{"compound": "SiHBr on Si-terminated TiSi(210) (b < c < a setting)", "method": "rev-vdW-DF2", "remark": "this method missed its lab check", "ΔE_f (vs. SiH4(g), HBr(g), H2(g)) [eV]": -1.77}
{"compound": "substitutional fluorine impurity (F_O) in amorphous In-Ga-Zn-O of composition In:Ga:Zn = 2:3:1", "system": "mean over 8 sites with 1 In + 1 Ga around the defect's anion, Fermi level at the conduction band minimum, against ½F2 and ½O2", "method": "HSE06", "remark": "a learned potential made the glass; not checked against measurements; some of its traps are shallow in r2SCAN, and may ionise in a larger cell", "E_form, charge state -1 [eV]": 0.89}
{"compound": "peroxide O-O dimer (self-trapped holes, defect charge +2) in amorphous Ga-Zn-O (1:5 Ga:Zn)", "system": "mean over sites at the top of the valence band, Fermi level at the conduction band minimum, against the perfect film", "method": "r2SCAN", "remark": "a learned potential made the glass; not checked against measurements, and a related check on crystals missed", "E_form, charge state +2 [eV]": 3.31}
{"compound": "interstitial O in non-crystalline In-Zn oxide of metal ratio In:Zn = 2:1", "system": "at a site where it rests at charge 0 as a peroxide ion, with O bonded to Zn at 2.02 Å, In at 2.31 Å, and O bonded to In at 2.12 Å, Zn at 2.15 Å, Zn at 2.16 Å, Fermi level at the conduction band minimum, against ½O2", "method": "r2SCAN", "remark": "a learned potential made the glass; not checked against measurements, and a related check on crystals missed; a single hole may be bound too weakly; one site in one model; a lower form of another sort isn't counted", "E_form, charge state -1 [eV]": 0.58}
{"compound": "substitutional nitrogen impurity (N_O) in amorphous In-Ga-Zn-O of composition In:Ga:Zn = 2:1:3", "system": "at an O site originally bonded to In at 2.19 Å, In at 2.22 Å, In at 2.23 Å, In at 2.25 Å, Fermi level at the conduction band minimum, against ½N2 and ½O2", "method": "DD-PBE0", "remark": "a learned potential made the glass; not checked against measurements, and a related check on crystals missed; one site in one model", "E_form, charge state +1 [eV]": 5.90, "E_form, charge state -1 [eV]": 3.71}
{"compound": "oxygen interstitial (O_i) in a-In-Ga-Zn-O with In:Ga:Zn = 2:1:2", "system": "at a site where it rests at charge 0 as a peroxide ion, with O bonded to Ga at 2.05 Å, In at 2.24 Å, and O bonded to Ga at 1.91 Å, In at 2.21 Å, Fermi level at the conduction band minimum, against ½O2", "method": "r2SCAN", "remark": "a learned potential made the glass; not checked against measurements, and a related check on crystals missed; one site in one model", "E_form, charge state 0 [eV]": 0.85, "E_form, charge state -2 [eV]": -0.19}
{"compound": "CH3O adsorbate on (021)-oriented C49 TiSi2 terminated by its Si plane (lattice constants a < c < b)", "method": "RPBE//rev-vdW-DF2", "remark": "the same calculation in rev-vdW-DF2 missed its lab check", "ΔE_f (vs. CH4(g), H2O(g), H2(g)) [eV]": 0.39}
{"compound": "Rh(PF3)* on the Si-terminated RhSi(011) surface (MnP structure type, axes b < a < c)", "method": "rev-vdW-DF2", "remark": "this method missed its lab check", "formation energy relative to Rh(s), HF(g), PH3(g) and H2(g) [eV]": -2.56}
{"compound": "N_O in low-density a-InGaZnO4 (5.53 g/cm³)", "system": "at an O site originally bonded to Ga at 1.90 Å, In at 2.25 Å, In at 2.25 Å, In at 2.32 Å, Fermi level at the conduction band minimum, against ½N2 and ½O2", "method": "DD-PBE0", "remark": "a learned potential made the glass; not checked against measurements, and a related check on crystals missed; a single hole may be bound too weakly; one site in one model", "E_form, charge state 0 [eV]": 4.90}
{"compound": "one Cl atom replacing one O atom in a-Ga2O3", "system": "at an O site originally bonded to Ga at 1.81 Å, Ga at 1.89 Å, Ga at 1.90 Å, Fermi level at the conduction band minimum, against ½Cl2 and ½O2", "method": "HSE06", "remark": "a learned potential made the glass; not checked against measurements; one site in one model", "E_form, charge state +1 [eV]": 3.46}
{"compound": "RuH(PF2)(PF3) on Ru(0001)", "method": "rev-vdW-DF2", "remark": "this method missed its lab check", "formation energy relative to Ru(s), HF(g), PH3(g) and H2(g) [eV]": -5.05}
{"compound": "interstitial molecular N2 in amorphous In-Ga-Zn-O with In:Ga:Zn of 1:1:2", "system": "at a site beside a void where it rests at charge 0 as an N2 molecule, with N bonded to no metal, and N bonded to no metal, Fermi level at the conduction band minimum, against N2 gas", "method": "HSE06 (relaxed in HSE06)", "remark": "a learned potential made the glass; not checked against measurements; without dispersion; one site in one model", "E_form, charge state 0 [eV]": 0.99}
{"compound": "CH3CHCHC on Ir(211)", "method": "optB88-vdW//rev-vdW-DF2", "remark": "the same calculation in rev-vdW-DF2 missed its lab check", "formation energy w.r.t. CH4(g) + H2(g) [eV]": 2.56}
{"compound": "Sc(N(CH3)2)(ads) on Al3Sc(111) (Al/Sc-terminated)", "method": "r2SCAN+rVV10//rev-vdW-DF2", "remark": "the same calculation in rev-vdW-DF2 missed its lab check", "formation energy relative to Sc(s), CH4(g), NH3(g) and H2(g) [eV]": 0.70}
{"compound": "Ti(HCl)(NH2)Cp adsorbed on N/Ti-terminated TiN(100)", "method": "RPBE//rev-vdW-DF2", "remark": "the same calculation in rev-vdW-DF2 missed its lab check; some starts fell apart, so it may be short-lived", "E_f [Ti(s)/CH4(g)/HCl(g)/NH3(g)/H2(g) references] [eV]": 7.35}
{"compound": "substitutional F on the O site in amorphous In-Ga-O (In:Ga = 2:1)", "system": "at an O site originally bonded to Ga at 1.85 Å, In at 2.07 Å, In at 2.11 Å, Fermi level at the conduction band minimum, against ½F2 and ½O2", "method": "HSE06 (relaxed in HSE06)", "remark": "a learned potential made the glass; not checked against measurements; one site in one model; may include the glass's own relaxation", "E_form, charge state +1 [eV]": -0.79, "E_form, charge state -1 [eV]": 1.41}